DFT results

C₂₆H₃₄Cl₂N₆O₄ in No. 2 / r2SCAN+rVV10 / Vzz at the Cl nucleus 2.64 ×10²¹ V/m² / asymmetry parameter η of the Cl EFG tensor 0.95 / abs(CQ) for Cl 5.23 MHz / max. NQR freq. (Cl) 2.98 MHz
NbNi₄Au in No. 216 / r2SCAN meta-GGA / reflectance at 450 nm 58 % / reflectance at 550 nm 57 % / reflectance at 633 nm 60 % / reflectance at 650 nm 62 %
Na₂Mg₅(PO₄)₄ in No. 2 / r2SCAN meta-GGA / bulk modulus 87 GPa
KTl₄Np₃O₁₂ in No. 229 / r2SCAN meta-GGA / nearest-neighbour Np–O distance 1.84 angstrom / nearest-neighbour K–O distance 2.53 angstrom / nearest-neighbour Tl–O distance 3.09 angstrom